{"compound": "Na2LaScSeS3", "space_group": "Pm", "system": "+2% biaxial strain in the (010) plane, other dimensions held", "method": "hybrid DFT (HSE06)", "computed band-gap energy [eV]": 2.90}